Relaxed structures from a DFT study of O on P's site at the P core of the 30° Shockley partial in InP (F-43m)

They can include metastable forms and reference structures, such as a clean host or a free molecule. Learned potentials proposed many of the starting structures, and made any amorphous part.

The defect in the dipole's cell (In288OP287, charge +1), relaxed in r2SCAN:
576
Lattice="22.3452 -20.4671 0.9988 21.172 20.4671 -0.9253 0 0 16.707" pbc="T T T"
P 13.009 9.776 -0.4
In 15.435 10.617 -0.272
In 29.917 10.69 -0.333
P 15.469 13.186 -0.251
P 17.881 6.372 -0.223
P 25.146 6.382 -0.185
In 20.298 7.219 -0.185
In 27.545 7.25 -0.248
P 20.286 9.778 -0.205
P 27.523 9.803 -0.25
In 22.7 10.634 -0.198
P 22.718 13.191 -0.163
In 17.896 14.033 -0.171
In 25.13 14.052 -0.2
P 22.806 2.967 -0.098
In 17.93 3.814 -0.146
In 25.204 3.828 -0.124
P 17.969 16.596 -0.078
P 25.181 16.607 -0.118
In 20.401 17.461 -0.053
In 15.623 0.417 0.042
In 22.935 0.414 0.042
P 13.201 -0.437 0.124
In 20.693 -2.986 0.175
In 28 -2.998 0.247
In 13.463 -2.972 0.26
P 30.528 -7.243 0.398
P 32.969 -3.759 0.377
In 32.946 -6.356 0.491
In 11.104 -6.308 0.485
P 11.048 -3.736 0.466
P 8.732 -7.232 0.625
In 6.418 -3.004 0.714
In 35.42 -3.023 0.811
P 6.725 -0.459 0.886
In 4.31 0.422 0.995
P 42.949 -0.447 1.124
P 35.724 -0.456 1.184
In 40.566 0.431 1.178
P 4.46 2.977 1.246
In 6.918 3.768 1.332
P 6.943 6.341 1.44
In 35.995 3.942 1.472
P 35.981 6.473 1.541
In 33.558 0.679 1.586
In 9.369 7.185 1.617
P 11.779 2.821 1.736
P 33.573 3.16 1.697
In 31.145 7.309 1.715
P 31.132 9.851 1.737
In 11.797 10.649 1.669
In 14.217 3.737 1.85
P 14.21 6.318 1.768
P 28.761 6.411 1.838
P 16.644 9.758 1.825
In 26.318 10.657 1.844
In 28.792 3.862 1.881
P 21.52 6.374 1.909
In 16.636 7.188 1.853
In 23.928 7.233 1.899
P 23.912 9.79 1.887
In 19.066 10.615 1.881
P 19.099 13.179 1.916
P 26.33 13.215 1.883
In 21.519 14.039 1.933
P 19.165 2.969 1.957
P 26.418 2.97 1.971
In 21.576 3.818 1.975
P 21.593 16.599 2.023
In 24.015 17.468 1.995
P 16.862 -0.43 2.14
P 24.186 -0.445 2.126
P 31.393 -0.434 2.097
In 19.278 0.417 2.114
In 26.579 0.42 2.104
In 21.963 -16.621 2.25
In 11.852 0.271 2.22
P 19.543 -17.479 2.288
P 22.016 -14.063 2.335
In 24.437 -13.216 2.349
In 21.999 -6.393 2.34
P 21.932 -3.838 2.264
In 17.055 -2.979 2.28
In 24.343 -2.999 2.278
In 17.225 -13.17 2.384
P 24.454 -10.655 2.376
P 17.208 -10.624 2.417
In 19.621 -9.785 2.371
In 26.878 -9.822 2.426
P 26.867 -7.255 2.392
P 19.587 -7.233 2.352
In 14.732 -6.371 2.427
P 14.653 -3.819 2.367
P 29.253 -3.835 2.37
In 31.681 -2.997 2.427
In 12.355 -9.74 2.538
In 29.288 -6.408 2.468
P 31.73 -10.7 2.568
P 12.315 -7.181 2.557
P 34.163 -7.234 2.608
In 9.927 -2.825 2.604
O 9.948 -0.671 2.605
In 7.559 -6.371 2.731
In 36.599 -6.421 2.826
P 7.576 -3.81 2.814
P 36.652 -3.846 2.911
In 39.103 -3.015 3.008
In 8.056 0.293 2.976
P 3.065 -0.441 3.066
In 0.66 0.427 3.138
P 39.303 -0.45 3.231
In 36.948 0.48 3.302
P 8.178 2.855 3.417
P 37.113 3.021 3.552
In 34.776 7.304 3.643
P 10.587 6.312 3.738
In 10.588 3.735 3.779
In 32.324 3.958 3.803
P 32.361 6.484 3.793
In 13.004 7.196 3.839
P 13.009 9.775 3.777
In 29.918 10.678 3.835
In 27.54 7.253 3.928
P 27.521 9.803 3.925
In 15.432 10.624 3.902
P 15.461 13.196 3.924
P 15.498 2.953 3.97
P 29.99 3.008 3.985
In 17.924 3.803 4.028
In 25.197 3.829 4.048
P 17.875 6.362 3.953
P 25.144 6.382 3.986
In 20.294 7.213 3.99
P 20.284 9.772 3.971
In 22.697 10.629 3.978
P 22.717 13.188 4.016
In 17.89 14.036 4.002
In 25.128 14.05 3.986
P 22.804 2.965 4.069
P 17.956 16.601 4.094
P 25.181 16.606 4.077
In 20.388 17.463 4.115
P 27.784 -0.454 4.216
P 20.55 -0.44 4.184
In 15.595 0.406 4.208
In 22.946 0.413 4.187
In 30.138 0.472 4.158
P 23.159 -17.482 4.331
In 25.591 -16.637 4.337
In 20.701 -2.991 4.336
P 13.155 -0.459 4.344
In 18.365 -16.604 4.386
P 25.642 -14.075 4.435
In 20.816 -13.202 4.427
P 23.216 -7.245 4.435
In 18.368 -6.389 4.435
P 18.298 -3.837 4.355
P 25.576 -3.85 4.384
In 27.993 -3.009 4.434
P 18.399 -14.05 4.465
In 28.073 -13.242 4.51
P 28.094 -10.673 4.526
P 20.821 -10.646 4.458
In 15.996 -9.784 4.509
In 23.238 -9.803 4.459
P 15.962 -7.237 4.493
In 25.635 -6.412 4.468
In 13.464 -2.995 4.481
P 13.584 -10.622 4.588
In 30.518 -9.825 4.638
P 30.525 -7.244 4.58
P 32.97 -3.771 4.577
In 32.947 -6.369 4.675
In 11.106 -6.335 4.664
P 11.048 -3.756 4.709
P 8.731 -7.244 4.806
In 6.418 -2.998 4.953
In 35.419 -3.011 4.999
P 6.742 -0.452 5.084
In 4.309 0.416 5.152
P 42.905 -0.441 5.261
In 40.513 0.433 5.335
P 35.688 -0.439 5.365
P 4.459 2.971 5.423
In 6.913 3.768 5.49
P 6.943 6.342 5.596
In 35.983 3.936 5.67
P 35.973 6.469 5.722
In 9.366 7.187 5.801
In 11.796 10.648 5.848
In 33.529 0.68 5.884
P 11.84 2.874 5.94
P 33.557 3.164 5.89
In 31.135 7.301 5.895
P 31.129 9.838 5.906
In 14.265 3.78 6.044
P 14.23 6.349 5.952
P 28.751 6.406 6.011
In 16.653 7.207 6.032
P 16.649 9.772 5.998
In 26.306 10.626 6.025
P 19.179 2.969 6.126
P 26.402 2.966 6.142
In 28.773 3.861 6.076
P 21.521 6.37 6.083
In 23.928 7.221 6.077
P 23.9 9.774 6.064
In 19.071 10.621 6.056
P 19.096 13.183 6.087
P 26.299 13.174 6.067
In 21.514 14.042 6.108
P 16.945 -0.441 6.249
In 21.588 3.816 6.15
P 21.573 16.601 6.193
In 23.988 17.477 6.174
P 24.151 -0.452 6.291
P 31.358 -0.448 6.281
In 19.34 0.418 6.255
In 26.535 0.415 6.277
In 21.951 -16.621 6.423
P 21.922 -3.842 6.436
In 17.099 -2.989 6.443
P 19.528 -17.479 6.466
P 22.007 -14.063 6.51
In 24.43 -13.216 6.52
In 19.614 -9.788 6.547
P 19.58 -7.236 6.526
In 21.992 -6.396 6.515
P 14.716 -3.867 6.524
In 24.333 -3.004 6.453
In 17.217 -13.174 6.565
P 24.447 -10.655 6.551
P 17.201 -10.628 6.593
In 26.873 -9.824 6.607
P 26.861 -7.257 6.572
In 14.758 -6.415 6.593
P 29.242 -3.839 6.555
In 31.672 -3.007 6.627
In 12.081 0.373 6.554
P 31.728 -10.7 6.745
In 12.374 -9.814 6.69
P 12.358 -7.273 6.681
In 29.281 -6.411 6.652
P 34.162 -7.237 6.79
In 7.529 -6.447 6.923
In 9.929 -3.102 6.938
In 36.593 -6.408 7.005
P 7.529 -3.909 7.027
P 36.637 -3.833 7.101
In 39.089 -3.006 7.183
P 3.012 -0.43 7.206
In 0.617 0.43 7.274
In 7.677 0.419 7.324
P 39.271 -0.442 7.401
In 36.9 0.471 7.537
P 8.101 2.944 7.619
P 37.094 3.02 7.748
P 9.94 -0.642 7.781
In 34.768 7.289 7.838
P 10.578 6.307 7.917
In 10.571 3.722 7.967
In 32.316 3.954 8.013
P 32.348 6.483 7.968
In 12.996 7.201 8.019
P 13.007 9.779 7.956
In 29.911 10.642 8.016
P 15.56 2.969 8.146
P 17.896 6.383 8.13
In 27.54 7.23 8.116
P 20.285 9.78 8.148
P 27.514 9.778 8.105
In 15.432 10.625 8.076
P 15.462 13.194 8.094
P 29.976 3 8.156
In 17.968 3.83 8.204
In 25.204 3.819 8.237
P 25.142 6.371 8.166
In 20.312 7.224 8.168
In 22.698 10.628 8.157
P 22.702 13.184 8.193
In 17.889 14.036 8.174
In 25.11 14.04 8.165
In 30.087 0.458 8.329
P 22.808 2.962 8.25
P 17.951 16.598 8.26
P 25.137 16.591 8.251
In 20.377 17.466 8.288
P 27.729 -0.457 8.377
P 20.552 -0.436 8.37
In 15.859 0.432 8.371
In 22.949 0.41 8.375
P 23.147 -17.481 8.501
In 25.579 -16.629 8.511
P 18.308 -3.838 8.539
In 20.708 -2.988 8.517
P 13.527 -0.492 8.465
In 18.34 -16.605 8.566
P 18.39 -14.05 8.645
P 25.637 -14.07 8.605
In 20.806 -13.202 8.604
P 20.812 -10.645 8.636
In 23.23 -9.805 8.636
P 23.206 -7.246 8.613
In 18.37 -6.391 8.616
In 25.625 -6.414 8.647
P 25.56 -3.853 8.562
In 13.548 -3.044 8.634
In 27.974 -3.004 8.615
In 28.075 -13.258 8.683
P 28.095 -10.684 8.701
In 15.993 -9.795 8.694
P 15.967 -7.247 8.68
P 13.583 -10.637 8.777
In 30.516 -9.824 8.815
P 30.526 -7.245 8.758
In 11.181 -6.569 8.828
P 32.978 -3.766 8.76
In 32.947 -6.357 8.855
P 11.232 -4.063 8.851
P 8.743 -7.29 8.983
In 6.36 -2.997 9.126
In 35.422 -2.934 9.192
P 6.43 -0.448 9.341
P 42.908 -0.439 9.42
In 4.092 0.449 9.372
In 40.525 0.431 9.483
P 35.598 -0.384 9.575
P 4.415 2.99 9.612
In 6.879 3.789 9.707
P 6.929 6.358 9.795
In 35.925 3.912 9.869
P 35.967 6.457 9.917
P 10 -0.659 10.029
In 9.362 7.188 9.98
In 11.795 10.655 10.026
P 11.901 2.906 10.086
P 33.521 3.133 10.055
P 14.248 6.375 10.122
In 31.133 7.297 10.075
P 31.133 9.83 10.089
In 14.306 3.813 10.205
P 28.756 6.385 10.196
In 16.667 7.223 10.206
P 16.654 9.784 10.174
P 23.908 9.78 10.241
In 19.073 10.628 10.234
In 26.313 10.634 10.201
P 26.315 13.184 10.235
P 19.196 2.976 10.31
P 26.416 2.963 10.332
In 21.6 3.824 10.332
In 28.804 3.833 10.279
P 21.53 6.378 10.263
In 23.937 7.226 10.257
P 19.088 13.187 10.265
In 21.504 14.041 10.287
P 31.26 -0.46 10.388
P 21.549 16.597 10.372
In 23.959 17.468 10.351
P 17.009 -0.434 10.492
P 24.151 -0.45 10.487
In 12.274 0.387 10.489
In 19.388 0.427 10.473
In 26.543 0.411 10.47
P 19.521 -17.481 10.635
In 21.938 -16.617 10.594
P 21.919 -3.84 10.622
In 17.122 -2.985 10.634
In 24.329 -3.002 10.636
P 22.005 -14.06 10.683
In 17.206 -13.18 10.75
In 24.426 -13.215 10.695
P 24.443 -10.656 10.726
In 19.61 -9.789 10.73
P 26.853 -7.265 10.746
P 19.576 -7.235 10.712
In 21.989 -6.396 10.697
P 14.742 -3.867 10.725
P 29.224 -3.853 10.728
In 33.502 0.666 10.685
P 17.198 -10.631 10.781
In 26.87 -9.829 10.779
In 14.768 -6.414 10.782
In 29.272 -6.417 10.826
In 31.638 -2.972 10.774
P 31.728 -10.698 10.922
In 12.388 -9.847 10.903
P 12.388 -7.319 10.92
In 9.994 -3.116 10.862
P 34.165 -7.23 10.967
In 7.545 -6.422 11.083
In 36.599 -6.409 11.174
P 7.572 -3.879 11.16
P 36.661 -3.841 11.257
In 39.111 -3.01 11.361
P 2.896 -0.441 11.426
In 7.892 0.341 11.358
In 0.535 0.439 11.48
P 39.368 -0.457 11.576
In 36.983 0.386 11.656
P 8.157 2.891 11.772
P 37.101 2.966 11.908
In 34.771 7.306 12.026
In 10.607 3.711 12.123
P 10.589 6.302 12.082
P 13.01 9.782 12.13
In 32.376 4.001 12.177
P 32.348 6.524 12.161
In 13.001 7.205 12.19
In 29.919 10.66 12.189
P 15.552 2.975 12.322
P 30.039 2.971 12.344
P 17.896 6.383 12.306
P 25.148 6.375 12.347
In 20.311 7.226 12.345
In 27.547 7.239 12.288
P 20.288 9.783 12.324
P 27.522 9.788 12.28
In 15.434 10.628 12.254
In 22.701 10.633 12.332
P 15.462 13.195 12.271
In 25.119 14.048 12.33
P 22.81 2.966 12.436
In 17.961 3.827 12.38
In 25.207 3.821 12.415
P 22.71 13.189 12.365
In 17.889 14.036 12.359
P 25.162 16.6 12.406
In 15.764 0.428 12.544
In 30.122 0.396 12.52
P 17.954 16.598 12.452
In 20.38 17.465 12.479
P 27.739 -0.457 12.583
P 13.394 -0.449 12.62
P 20.56 -0.433 12.592
In 22.957 0.414 12.577
P 23.122 -17.475 12.679
In 18.327 -16.619 12.738
In 25.551 -16.613 12.694
P 25.559 -3.857 12.742
P 18.309 -3.831 12.74
In 20.71 -2.985 12.708
P 18.394 -14.061 12.821
P 25.629 -14.056 12.787
In 20.808 -13.207 12.782
P 20.815 -10.649 12.814
In 23.232 -9.807 12.815
P 23.207 -7.248 12.792
In 18.37 -6.384 12.806
In 25.626 -6.417 12.824
In 13.506 -2.999 12.782
In 27.972 -3.005 12.789
In 28.064 -13.235 12.871
P 28.094 -10.666 12.88
In 15.997 -9.781 12.881
P 15.966 -7.233 12.879
P 30.532 -7.237 12.93
P 32.988 -3.739 12.911
P 13.589 -10.622 12.999
In 30.52 -9.817 12.992
In 11.16 -6.439 12.984
In 32.949 -6.333 13.023
P 11.147 -3.909 12.971
P 8.75 -7.269 13.148
In 6.391 -2.975 13.265
In 35.459 -2.985 13.355
P 6.509 -0.427 13.394
In 4.15 0.436 13.486
In 33.6 0.659 13.496
P 42.915 -0.443 13.66
In 40.532 0.427 13.704
P 35.844 -0.474 13.789
P 4.426 2.983 13.766
In 6.894 3.767 13.841
In 35.964 3.92 14.009
P 6.936 6.343 13.954
P 9.802 -0.573 14.139
P 35.985 6.461 14.089
In 9.366 7.179 14.143
P 33.58 3.108 14.229
In 11.794 10.651 14.2
P 11.884 2.913 14.265
P 14.244 6.374 14.296
In 31.137 7.323 14.263
P 31.129 9.861 14.278
In 14.283 3.809 14.376
In 28.812 3.844 14.405
P 21.523 6.374 14.442
P 28.762 6.4 14.372
In 16.663 7.222 14.381
In 23.93 7.225 14.432
P 16.656 9.784 14.351
P 23.905 9.779 14.418
In 19.076 10.629 14.411
In 26.311 10.636 14.373
P 19.101 13.19 14.444
P 26.311 13.185 14.405
P 19.175 2.973 14.493
P 26.425 2.97 14.508
In 21.585 3.818 14.511
In 21.52 14.046 14.462
P 21.584 16.605 14.549
In 24.002 17.477 14.517
P 31.495 -0.378 14.6
In 12.051 0.364 14.65
P 16.908 -0.423 14.688
P 24.165 -0.446 14.682
In 19.314 0.422 14.659
In 26.554 0.418 14.661
P 19.524 -17.481 14.812
In 21.94 -16.618 14.78
P 21.925 -3.838 14.809
In 17.081 -2.973 14.814
In 24.335 -3 14.817
P 22.01 -14.06 14.865
In 17.22 -13.173 14.921
In 24.43 -13.211 14.882
P 24.451 -10.651 14.906
In 19.618 -9.785 14.908
P 26.869 -7.252 14.923
P 19.583 -7.232 14.894
In 21.995 -6.394 14.877
P 14.688 -3.829 14.895
P 29.259 -3.827 14.894
In 31.674 -2.921 14.93
P 17.207 -10.624 14.961
In 26.877 -9.819 14.961
In 14.742 -6.378 14.962
In 29.289 -6.397 14.996
In 9.916 -2.927 15.013
P 31.729 -10.704 15.096
In 12.362 -9.755 15.086
P 12.332 -7.204 15.11
P 34.163 -7.232 15.137
In 7.539 -6.421 15.242
P 7.562 -3.888 15.311
In 36.602 -6.43 15.36
P 36.665 -3.865 15.448
In 39.108 -3.011 15.549
In 7.899 0.378 15.468
P 3.034 -0.433 15.619
In 0.637 0.428 15.678
P 39.36 -0.457 15.798
In 37.005 0.465 15.85
P 8.119 2.917 15.946
P 37.125 3.012 16.081
In 34.771 7.321 16.179
In 10.562 3.717 16.276
In 32.359 3.95 16.291
P 10.582 6.305 16.262
P 32.364 6.485 16.327
In 12.997 7.196 16.366
P 15.511 2.964 16.5
P 30.015 3.009 16.514
In 30.188 0.464 16.629
P 27.816 -0.443 16.746
P 20.531 -0.434 16.759
P 23.151 -17.479 16.856
In 18.364 -16.605 16.918
In 25.584 -16.631 16.866
P 18.287 -3.827 16.911
P 25.583 -3.845 16.916
P 18.406 -14.051 16.997
P 25.642 -14.071 16.967
In 28.08 -13.258 17.042
In 20.819 -13.201 16.961
P 20.826 -10.644 16.991
In 23.242 -9.801 16.992
P 15.952 -7.22 17.047
P 23.221 -7.243 16.968
In 18.362 -6.38 16.978
In 25.639 -6.406 16.998
P 28.098 -10.683 17.057
In 15.992 -9.77 17.051
P 13.578 -10.599 17.156
In 30.52 -9.825 17.165
